Simulation summary

When NaCrF3 perovskite [P-1] is calculated with r2SCAN+U, the calculated least direct gap is 1.84 eV. When gadolinium trichloride [Cmcm] is calculated with DFT-HSE06, the calculated least direct gap is 4.83 eV. When Tl4Fe3Cl12 [C2/m] is calculated with r2SCAN+U+rVV10, the calculated least direct gap is 1.54 eV. We ran DFT-HSE06 on CsRb2As [P63mc] and found that its calculated least direct gap is 0.69 eV. We ran DFT-HSE06 on YBiOSe2 [P-3m1] and found that its calculated least direct gap is 2.03 eV. When iron orthovanadate [F-43m] is calculated with DFT-HSE06, the calculated least direct gap is 3.86 eV and the density is 2.08 g/cm³. Measurements on FeVO4 (P-1) find an optical gap of 2.1 eV and a density of 3650 kg/m³, or 3.65 g/cm³. We ran DFT-HSE06 on Ca3SnI8 [R-3m] and found that its calculated least direct gap is 2.85 eV. We ran r2SCAN+rVV10 on LiGa2IBr6 [P1] and found that its calculated least direct gap is 3.48 eV. When lithium orthothiostannate [I41/amd] is calculated with DFT-r2SCAN, the calculated least direct gap is 1.95 eV. In the lab, Li4SnS4 (orthorhombic, Pnma) shows a band gap of 3.54 eV. We ran DFT-HSE06 on Na6TaNbSe8 [Pm] and found that its calculated least direct gap is 3.12 eV, its density is 3.32 g/cm³ and its energy above competing phases is 9 meV/atom. We ran DFT-HSE06 on SrBe2N2 [I4/mcm] and found that its calculated least direct gap is 3.26 eV. We ran DFT-HSE06 on CsHg2Cl3 [P4/mmm] and found that its calculated least direct gap is 2.23 eV, its density is 4.77 g/cm³ and its energy above competing phases is 89 meV/atom.